| Crystal | Symmetry | Theory | Absorption of a small sphere in water (400 to 700 nm) [μm²/μm³] | Absorption of a small sphere in water (700 to 1350 nm) [μm²/μm³] |
|---|---|---|---|---|
| monoclinic SnGaS₃ | P2₁ | r2SCAN+rVV10 | 5.3 | 4.2 |
| tetragonal nickel trialuminide (NiAl₃) | P4₂/n | r2SCAN | 11 | 2.9 |
| monoclinic NiBa₂Sb₂ | C2/m | r2SCAN+rVV10 | 18 | 6.3 |
| tetragonal In₂LaCa | I4/mmm | r2SCAN | 21 | 5.4 |
| monoclinic Au₇Pd₅ | C2/m | r2SCAN | 20 | 4.8 |
| YPd3Au4 | Immm | r2SCAN | 16 | 6.6 |
| tetragonal Ga₄AuLa₅ | P4/mmm | r2SCAN | 18 | 3.8 |
| CaAu11Al | C2/m | r2SCAN | 25 | 3.3 |
| hexagonal InAuAg₆ | P-6m2 | r2SCAN | 24 | 1.4 |
| monoclinic Cu₂Pt₄Rh₃ | C2/m | r2SCAN | 9.6 | 1.9 |
| orthorhombic Rh₅Zr₃ | Cmcm | r2SCAN | 10 | 3.9 |
| orthorhombic ordered Cu₃In₀.₅Al₀.₅ | Pmm2 | r2SCAN | 27 | 1.2 |